DFT results

Ta2Se [P4/nmm]
functional: MGGAC
density of states within about 0.4 eV of the Fermi level: 0.542 states/eV per atom

EuMgAl3 [F222]
functional: r²SCAN
volume: 22.4 Å³ per atom

ordered Ba5As0.5P2.5 [Amm2]
functional: GGA-PBEsol
remark: doubtful: the cell and its end members may not have kept one structure
energy of mixing from Ba5As3 and Ba5P3 in the P63/mcm structure: 1.236 meV/atom

Ba4Ga2O [P21/m], Si substituting for Ga (7-fold site), 1 in 8
functional: r²SCAN
lattice constant a: 8.062 Å
lattice constant b: 7.429 Å
lattice constant c: 8.788 Å
mean distance from the doped site to its nearest neighbour: 2.611 Å
change in volume per atom: -1.276 %